Calculated properties

* CoF2 adsorbed on Co/Si-terminated CoSi2(110): optB88-vdW//rev-vdW-DF2 (remark: the same calculation in rev-vdW-DF2 missed its lab check on binding energies; some starts fell apart, so it may be short-lived) free energy of adsorption with harmonic vibrational contributions at 200 °C and 10 Pa -1.36 eV, free energy of adsorption with harmonic vibrational contributions at 300 °C and 10 Pa -1.09 eV, free energy of adsorption with harmonic vibrational contributions at 400 °C and 10 Pa -0.83 eV
* CH3C(CH2)CH3 on Al-terminated ZrAl3(110) with the ZrAl₃-type (D0₂₃) structure: r2SCAN+rVV10//rev-vdW-DF2 (remark: the same calculation in rev-vdW-DF2 missed its lab check on binding energies) free energy of adsorption with harmonic vibrational contributions at 200 °C and 10 Pa 0.43 eV, free energy of adsorption with harmonic vibrational contributions at 300 °C and 10 Pa 0.70 eV, free energy of adsorption with harmonic vibrational contributions at 400 °C and 10 Pa 0.97 eV
* CH3CHCHC(CH3)O on Al/Cu-terminated η2-CuAl(001) (axis setting b < c < a): rev-vdW-DF2 (remark: this method missed its lab check on binding energies) free energy of adsorption with harmonic vibrational contributions at 200 °C and 10 Pa -1.37 eV, free energy of adsorption with harmonic vibrational contributions at 300 °C and 10 Pa -1.07 eV, free energy of adsorption with harmonic vibrational contributions at 400 °C and 10 Pa -0.77 eV
* CH3CHCHN(CH3)CH3/Ni2Al3(10-11) (Al-terminated): optB88-vdW//rev-vdW-DF2 (remark: the same calculation in rev-vdW-DF2 missed its lab check on binding energies) free energy of adsorption with harmonic vibrational contributions at 200 °C and 10 Pa -0.79 eV, free energy of adsorption with harmonic vibrational contributions at 300 °C and 10 Pa -0.48 eV, free energy of adsorption with harmonic vibrational contributions at 400 °C and 10 Pa -0.17 eV
* AlH2(Me-amd) adsorbed on Al-terminated NiAl(100), Me-amd: N,N'-dimethylacetamidinate: r2SCAN+rVV10//rev-vdW-DF2 (remark: the same calculation in rev-vdW-DF2 missed its lab check on binding energies) free energy of adsorption with harmonic vibrational contributions at 200 °C and 10 Pa -2.34 eV, free energy of adsorption with harmonic vibrational contributions at 300 °C and 10 Pa -1.99 eV, free energy of adsorption with harmonic vibrational contributions at 400 °C and 10 Pa -1.64 eV
* adsorbed cyclo-C(CO)CHCHCHCH on the (100) surface of rhodium: rev-vdW-DF2 (remark: this method missed its lab check on binding energies) free energy of adsorption with harmonic vibrational contributions at 200 °C and 10 Pa -2.53 eV, free energy of adsorption with harmonic vibrational contributions at 300 °C and 10 Pa -2.24 eV, free energy of adsorption with harmonic vibrational contributions at 400 °C and 10 Pa -1.95 eV
* HfCpCl3 adsorbed on Hf/N-terminated HfN(100): rev-vdW-DF2 (remark: this method missed its lab check on binding energies) free energy of adsorption with harmonic vibrational contributions at 200 °C and 10 Pa -1.95 eV, free energy of adsorption with harmonic vibrational contributions at 300 °C and 10 Pa -1.65 eV, free energy of adsorption with harmonic vibrational contributions at 400 °C and 10 Pa -1.34 eV
* SiH3CH3/C54-TiSi2(131) (Si/Ti-terminated, axis convention a < b < c): optB88-vdW//rev-vdW-DF2 (remark: the same calculation in rev-vdW-DF2 missed its lab check on binding energies) free energy of adsorption with harmonic vibrational contributions at 200 °C and 10 Pa 0.10 eV, free energy of adsorption with harmonic vibrational contributions at 300 °C and 10 Pa 0.34 eV, free energy of adsorption with harmonic vibrational contributions at 400 °C and 10 Pa 0.58 eV
* Ti(C6H6)2 adsorbed on Ti5Si3(0001) exposing both Si and Ti atoms: optB88-vdW//rev-vdW-DF2 (remark: the same calculation in rev-vdW-DF2 missed its lab check on binding energies) free energy of adsorption with harmonic vibrational contributions at 200 °C and 10 Pa -1.09 eV, free energy of adsorption with harmonic vibrational contributions at 300 °C and 10 Pa -0.79 eV, free energy of adsorption with harmonic vibrational contributions at 400 °C and 10 Pa -0.49 eV
* Ir(EtCp)(chd) adsorbed on Ir(100), chd: 1,3-cyclohexadiene: optB88-vdW//rev-vdW-DF2 (remark: the same calculation in rev-vdW-DF2 missed its lab check on binding energies; an adsorbed state has a lower form, perhaps behind a barrier) free energy of adsorption with harmonic vibrational contributions at 200 °C and 10 Pa -0.33 eV, free energy of adsorption with harmonic vibrational contributions at 300 °C and 10 Pa -0.05 eV, free energy of adsorption with harmonic vibrational contributions at 400 °C and 10 Pa 0.23 eV
* SiH3N(C(CH3)(NCH(CH3)2))(CH(CH3)2)/Cu(111): r2SCAN+rVV10//rev-vdW-DF2 (remark: the same calculation in rev-vdW-DF2 missed its lab check on binding energies; a lower, chelated state may have been missed) free energy of adsorption with harmonic vibrational contributions at 200 °C and 10 Pa -0.06 eV, free energy of adsorption with harmonic vibrational contributions at 300 °C and 10 Pa 0.25 eV, free energy of adsorption with harmonic vibrational contributions at 400 °C and 10 Pa 0.56 eV
* Al(Me-amd)(CH3)2 adsorbed on Al/Co-terminated CoAl(110), Me-amd: N,N'-dimethylacetamidinate: r2SCAN+rVV10//rev-vdW-DF2 (remark: the same calculation in rev-vdW-DF2 missed its lab check on binding energies; a bond is so stretched that an adsorbate may be little more than its pieces; the slab's lower magnetic state isn't used) free energy of adsorption with harmonic vibrational contributions at 400 °C and 10 Pa -0.15 eV